| compound | space group | system | method | result |
|---|---|---|---|---|
| W | Im-3m | Pd on W's site at the 1/2⟨111⟩ edge dislocation, Burgers vector 1/2⟨111⟩, line along ⟨112⟩, glide plane (110), one defect per 7.7 Å of line | DFT (PBEsol) | distance of its best site from the core's centre 0.7 Å |
| hexagonal SiC | P6$_3$mc, no. 186 | interstitial Si at the C core of the Frank partial of vacancy type, 4H polytype, Burgers vector 1/4[0001], line along ⟨11-20⟩, fault plane (0001), lowest core structure found, one defect per 12.3 Å of line | DFT (r2SCAN) | distance of its best site from the core's centre (charge +1) 1.6 Å; excess Voronoi volume of its best site in the clean core (charge +1) 1.8 % |